Crystal  Space group  Case  Method  Remark  Result
Ba3CaRu4O12  Amm2  -  GGA-PBEsol  -  volume 12.3 Å³/atom
Y3Sc3In2N8  P2/m  V_N× (next to 1 In, 2 Sc and 3 Y), 32-atom cell  r²SCAN  -  mean outward shift of the defect site's first shell of neighbours 0.047 Å; largest shift of a host atom 0.259 Å
CsKNiC4N4  C2/c  -  r²SCAN  -  lattice constant a 10.10 Å; lattice constant b 13.86 Å; lattice constant c 7.393 Å
LaScGa2  Fm-3m  V_Ga×, 32-atom cell, from the pure elements  r²SCAN  doubtful  defect formation energy 1.38 eV
GdO2  C2/m  N_O (4-fold site), 1 in 16  PBEsol+SOC  doubtful  net spin moment of the cell 54.64 μB; largest spin moment on one atom 6.734 μB; largest orbital moment on one atom, in size 0.016 μB
VCr  Imma  (110) surface, 4.7 Å film  GGA-PBEsol  -  work function 4.07 eV
LaPdSb2 (100)  P4/nmm  4.5 Å film  GGA-PBEsol  -  surface energy 0.86 J/m2
K2SrZn2S4 (010)  C2/m  4.0 Å film  HSE  -  mean distance to the nearest neighbour 2.471 Å; distance between the film's outermost nuclei 4.033 Å; shortest distance between two atoms 2.183 Å
BeCuS2  P-4m2  -  HISS  doubtful: it includes the strain energy of another functional's geometry  energy of mixing from BeS and CuS in the F-43m structure 40.13 meV/atom
Sc5Co (100)  C2/m  10.1 Å film  vdW-DF2  -  work function 3.49 eV
HfTa4Ir5 (110)  P4/mmm  4.1 Å film  r²SCAN  -  work function 4.33 eV
UCoAl (10-10)  P-62m  5.6 Å film  PBEsol+SOC  -  work function 3.18 eV
Co3CuAl4  P4/mmm  Ge substituting for Al (13-fold site), 1 in 16  HSE  doubtful: it includes the strain energy of another functional's geometry  substitution energy -0.66 eV
AlTiTaO6 (100)  P42nm  6.9 Å film  GGA-PBEsol  -  ionization energy 7.85 eV
CoPt3Ni3  -  (010) film, about 7 Å thick (on the ordered crystal's own axes), with Ru for the outermost Pt  GGA-PBEsol  -  density of states within about 0.2 eV of the Fermi level 1.456 states/eV per atom; spin polarisation near the Fermi level -49.52 %; largest spin moment on one atom 1.995 μB
Ga6AlP6As  R3m  Si_Ga (site 3 of 6), 1 in 18  SevenNet-0 (machine-learned potential)  -  substitution energy 0.56 eV
C15 NbCr2  Fd-3m  Sn_Nb, 1 in 8  MACE-MPA-0 (machine-learned potential)  -  substitution energy 0.23 eV
Sc2N  -  (001) film, about 7 Å thick, with Ga for the outermost Sc  HSE  -  density of states within about 0.2 eV of the Fermi level 0.151 states/eV per atom
Sr2AuN (11-20)  R-3m  5.7 Å film  HISS  -  calculated smallest direct gap 0.657 eV
CoNi2AgAl4  P4/mmm  Al_Co×, 32-atom cell, from the pure elements  HSE  doubtful: it includes the strain energy of another functional's geometry  defect formation energy 2.76 eV
TiTaMoAl (110)  P4mm  9.2 Å film  r²SCAN  -  density of states within about 0.2 eV of the Fermi level 0.751 states/eV per atom
Si8C7Ge  Pmm2  -  r²SCAN  -  lattice constant a 3.140 Å; lattice constant b 6.400 Å; lattice constant c 9.055 Å
BaSr2TeS2  Cc  -  r²SCAN  -  volume 32.9 Å³/atom
K2TiSnO6  P4mm  In_Sn, 1 in 4  HSE  -  substitution energy 2.35 eV